Formula, Space group, Case, Functional, Result
CoPSe, "Pbca, #61", "temperature: 600, carriers: holes, doping: 19", r²SCAN, polar optical phonon (POP) fraction of intrinsic hole scattering at 600 K 73 %; intrinsic hole–polar-phonon scattering rate at 600 K 26.9 per ps; AMSET electrical conductivity at 600 K for a hole concentration of 10¹⁹ cm⁻³ 65 S/cm; deformation potential constant for holes 1.9 eV; high-frequency dielectric constant ε∞ used in the AMSET calculation 18.6
RbBiTe₂, "R3̄m, #166", -, "AMSET without the carriers' screening of phonons (r2SCAN's bands fitted to HSE06's, with spin-orbit coupling)", "polar optical phonon (POP) fraction of intrinsic hole scattering at 600 K 95 %; p-type power factor anisotropy at 600 K (AMSET, best-axis peak over worst-axis value at the same doping) 13.2; AMSET best-axis power factor S²σ at optimal hole doping at 600 K 7.8 μW/(cm K²); AMSET electrical conductivity at 600 K for a hole concentration of 10¹⁹ cm⁻³ 4 S/cm; μp from AMSET at 600 K and 10¹⁹ holes/cm³ 2 cm²/Vs"
Cu2SiS3, Cmc21, -, "AMSET without the carriers' screening of phonons (r2SCAN's bands fitted to HSE06's, with spin-orbit coupling)", "polar optical phonon (POP) fraction of intrinsic hole scattering at 600 K 95 %; p-type power factor anisotropy at 600 K (AMSET, best-axis peak over worst-axis value at the same doping) 3.4; AMSET best-axis power factor S²σ at optimal hole doping at 600 K 21.7 μW/(cm K²); AMSET electrical conductivity at 600 K for a hole concentration of 10¹⁹ cm⁻³ 36 S/cm; μp from AMSET at 600 K and 10¹⁹ holes/cm³ 22 cm²/Vs"
chalcopyrite AgGaTe₂, -, -, "AMSET without the carriers' screening of phonons (r2SCAN's bands fitted to HSE06's, with spin-orbit coupling)", "polar optical phonon (POP) fraction of intrinsic hole scattering at 600 K 92 %; p-type power factor anisotropy at 600 K (AMSET, best-axis peak over worst-axis value at the same doping) 1.1; AMSET best-axis power factor S²σ at optimal hole doping at 600 K 19.4 μW/(cm K²); AMSET electrical conductivity at 600 K for a hole concentration of 10¹⁹ cm⁻³ 69 S/cm; μp from AMSET at 600 K and 10¹⁹ holes/cm³ 43 cm²/Vs"